Computed values

| compound | system | method | remark | Arrhenius Ea for molecular desorption at 250 °C [eV] | log10 of the prefactor of molecular desorption in s⁻¹ at 250 °C | log10 of the rate coefficient for molecular desorption in s⁻¹ at 150 °C | log10 of the rate coefficient for molecular desorption in s⁻¹ at 250 °C | log10 of the rate coefficient for molecular desorption in s⁻¹ at 350 °C | log10 of the rate coefficient for molecular desorption in s⁻¹ at 450 °C |
|---|---|---|---|---|---|---|---|---|---|
| non-crystalline SiO2 with 4.1 surface OH groups per square nanometer | SiH4 adsorbed, slab cell with a surface area of 1.45 nm² | transition-state theory on r2SCAN+rVV10 | not checked against measurements; one patch of a glass that a learned potential made; the slab has a lower form | 0.21 | 14.1 | 11.5 | 12.1 | 12.4 | 12.6 |